Simulation summary

According to PBEsol+U, Eu₂GeSe₄ in #4 (remark: signs depend on the cell's orientation) has a piezoelectric modulus d34 of -3.6 pC/N and a piezoelectric modulus d36 of -0.7 pC/N.

At the r²SCAN+rVV10 and r²SCAN level, Cd₄BeTe₅ in #82 (remark: signs depend on the cell's orientation) shows a piezoelectric modulus d14 of 2.9 pC/N, a piezoelectric modulus d15 of 1.7 pC/N, a piezoelectric modulus d31 of 1.4 pC/N and a piezoelectric modulus d36 of 2.8 pC/N.

At the r2SCAN level, LiNbO3-type magnesium metastannate (remark: signs depend on the cell's orientation) shows a piezoelectric modulus d15 of 0.7 pC/N, a piezoelectric modulus d22 of 0.5 pC/N, a piezoelectric modulus d31 of -0.5 pC/N and a piezoelectric modulus d33 of -1.1 pC/N.

According to r²SCAN+rVV10 and r²SCAN, ZnInAlTeSe₃ in #1 (remark: signs depend on the cell's orientation) has a piezoelectric modulus d11 of -1.3 pC/N, a piezoelectric modulus d12 of 0.2 pC/N, a piezoelectric modulus d13 of 0.8 pC/N, a piezoelectric modulus d14 of 4.7 pC/N, a piezoelectric modulus d15 of 1.3 pC/N and a piezoelectric modulus d16 of -0.2 pC/N.

According to r²SCAN+U and HSE06, MgNiPdF₆ in #102 (remark: signs depend on the cell's orientation) has a piezoelectric modulus d15 of -0.1 pC/N, a piezoelectric modulus d31 of -0.2 pC/N and a piezoelectric modulus d33 of 0.3 pC/N.

Experimentally, TeO2 (P41212) has a piezoelectric coefficient d14 of 8.13 pC/N (paratellurite). At the r2SCAN level, α-tellurium dioxide (remark: signs depend on the cell's orientation) shows a piezoelectric modulus d14 of 9.4 pC/N.

At the r²SCAN+U and HSE06 level, Mn₂VO₃(PO₄) in #8 (remark: signs depend on the cell's orientation) shows a piezoelectric modulus d31 of -17.6 pC/N, a piezoelectric modulus d32 of 0.2 pC/N, a piezoelectric modulus d33 of 9.3 pC/N and a piezoelectric modulus d35 of 4.7 pC/N.

According to r²SCAN+U and HSE06, TaMo₂O₈ in #8 (remark: signs depend on the cell's orientation) has a piezoelectric modulus d11 of -3.7 pC/N, a piezoelectric modulus d12 of 6.3 pC/N, a piezoelectric modulus d13 of -0.2 pC/N, a piezoelectric modulus d15 of -6.1 pC/N, a piezoelectric modulus d24 of -14.9 pC/N and a piezoelectric modulus d26 of 2.8 pC/N.

According to r2SCAN, Ca₂ZnSi₂O₇ in #113 (remark: signs depend on the cell's orientation) has a piezoelectric modulus d14 of 5.4 pC/N and a piezoelectric modulus d36 of -1.9 pC/N.

At the r2SCAN level, Ba2BiVO6 in Cmc21 (remark: signs depend on the cell's orientation) shows a piezoelectric modulus d15 of -5.4 pC/N, a piezoelectric modulus d24 of -13.7 pC/N, a piezoelectric modulus d31 of 0.5 pC/N, a piezoelectric modulus d32 of 2.7 pC/N and a piezoelectric modulus d33 of 2.2 pC/N.

At the r²SCAN+U and HSE06 level, FeSc₂TiO₆ in #1 (remark: signs depend on the cell's orientation) shows a piezoelectric modulus d21 of 2.0 pC/N, a piezoelectric modulus d22 of -2.5 pC/N, a piezoelectric modulus d23 of 0.4 pC/N, a piezoelectric modulus d24 of -0.7 pC/N, a piezoelectric modulus d25 of 0.2 pC/N and a piezoelectric modulus d26 of 0.1 pC/N.

At the r²SCAN+rVV10 and r²SCAN level, Ba2Ag2AsP in P-6m2 (remark: signs depend on the cell's orientation) shows a piezoelectric modulus d22 of -0.5 pC/N.